{"compound": "V_O near the interface of amorphous Al2O3 deposited on monolayer WSe2", "system": "4.8 Å into the amorphous Al2O3 from interface 1, at a site bonded to 3 Al", "method": "HSE06+D3(BJ)", "remark": "one site in one model; a metastable level; this method missed its lab check", "transition level above valence band of monolayer WSe2 (+1/0) [eV]": 0.48, "transition level below conduction band of monolayer WSe2 (+1/0) [eV]": 1.27, "transition level above valence band of amorphous Al2O3 (+1/0) [eV]": 2.81, "transition level below conduction band of amorphous Al2O3 (+1/0) [eV]": 2.63}